Computed values

At the r²SCAN level, HoFe6Ga6 (Immm) shows a bulk elastic modulus of 128 GPa.